Computed values

formula & symmetry & functional & remark & mixing energy relative to SiO$_2$ and WO$_2$ in the P42/mnm structure [meV atom⁻¹] \\
\hline
orthorhombic WSi$_3$O$_8$ & Immm & RPA@r²SCAN & doubtful: the cell and its end members may not have kept one structure & 188.8 \\